the reaction CH3CH* + O* → CH3C* + OH* on Mo(111)
functional: optB88-vdW//rev-vdW-DF2
remark: the same calculation in rev-vdW-DF2 missed its lab check
E_act vs. separately adsorbed reactants: 0.87 eV

reaction Ru(PhEt)* + O* → Ru(cyclo[C(CH2CH2)CHCHCHCHCH])* + OH* on Ru(10-15), PhEt: ethylbenzene
functional: rev-vdW-DF2
remark: this method missed its lab check
E_act vs. separately adsorbed reactants: 1.81 eV